Calculated properties

ordered Zn0.75Cd0.25S0.5Se0.5 (space group Cm) by rev-vdW-DF2 → formation enthalpy -0.76 eV per atom
Ru2CaSb2 (space group I4/mmm) by HSEsol → electronic density of states near the Fermi level (within about 0.2 eV) 0.249 states/eV per atom
AlPdTiLi (space group F-43m) by DFT (PBEsol) → directionally averaged hole effective mass (harmonic mean) 1.189 m₀, isotropic shear modulus μ (Hill approximation) 77.05 GPa, aggregate Young's modulus Y (VRH) 192.0 GPa, single-crystal elastic constant C11 184.2 GPa, single-crystal elastic constant C12 96.73 GPa
InSbS3 (space group Pmn2_1) by PET-OMAD-S+D3(BJ) (machine-learned potential) → lowest Γ-point phonon frequency excluding acoustic modes (imaginary reported as negative) 18.62 cm⁻¹
ordered InP0.6As0.4 (space group R3m) by PET-MAD-S 1.6 (machine-learned potential) → mean atomic volume 26.8 Å³/atom
Ba2Mg2TeSe3 (space group Pm) by SevenNet-l3i5 (machine-learned potential) → isotropic shear modulus μ (Hill approximation) 15.93 GPa, aggregate Young's modulus Y (VRH) 41.03 GPa, highest zone-center phonon frequency of the computed cell 223.8 cm⁻¹, alloy formation enthalpy from the R3m parent compounds BaMgTe2 and BaMgSe2 1.298 meV/atom, Poisson's ratio (Voigt–Reuss–Hill average) 0.288, longitudinal sound speed in the polycrystalline material 3.375 km/s
MgSnZn2Te4 (space group I-4), on the lattice of CdSnZn2Te4 by r2SCAN meta-GGA → calculated smallest valence-to-conduction band gap at the same k-point 1.540 eV
ScRbO2 (space group P6_3/mmc), +2% uniaxial strain parallel to [1-100] by PET-OMAD-S (machine-learned potential) (remark: without LO-TO splitting) → highest optical phonon frequency at Γ 586 cm⁻¹
Cu3Pt2 (space group R-3m), -1.2% equibiaxial strain in (0001) by MEAM (force field) → mean atomic volume 13.4 Å³/atom
AgHfSi (space group P-6m2) by r2SCAN meta-GGA (remark: doubtful) → intraband plasma frequency ωp (E ∥ ab) 2.641 eV
OsBa2H6 (space group Fm-3m) by HSE06 hybrid DFT → calculated band gap 3.11 eV
Zr3SnSTe7 (space group P3m1) by rVV10 → lowest Γ-point phonon frequency excluding acoustic modes (imaginary reported as negative) 13.02 cm⁻¹